Calculated properties

Sr2MgIn3 (Cm, no. 8) by r2SCAN+rVV10 => volume 29.6 Å³ per atom
V3Ta5 (P4/mmm), -1% biaxial strain in the (001) plane by DFT (r2SCAN) => volume 16.2 Å³ per atom
Sr2MgAl7 (P-4m2, no. 115) by OFR2 => volume 22.5 Å³ per atom
Au5Cu3 (I4mm, no. 107) by DFT (PBEsol) (remark: doubtful: two programs disagree under PBEsol) => volume 15.0 Å³ per atom
CrRh4NiAl2 (P4/mmm) by DFT (r2SCAN) (remark: doubtful) => volume 13.2 Å³ per atom
Rb2TiBrCl5 (I4mm, no. 107) by DFT (r2SCAN) => volume 28.6 Å³ per atom
SrPd2SnP (I4mm, no. 107) by DFT (r2SCAN) => volume 20.6 Å³ per atom
In3AlO (Pm-3m) by mBEEF => volume 21.1 Å³ per atom
ZnSiN2 (R-3m) by WC => volume 12.3 Å³ per atom
Cd2Si2PAs3 (Cm, no. 8), 50% unlike-species pairs, P1 ordering by DFT (r2SCAN) => volume 23.6 Å³ per atom
Ca2ScSbO6 (P4/mmm, no. 123) by PET-OMat-S (machine-learned potential) => volume 13.1 Å³ per atom
ordered Co2Si0.5Ge0.5 (Pmn21, no. 31) by DFT (PBEsol) => volume 10.7 Å³ per atom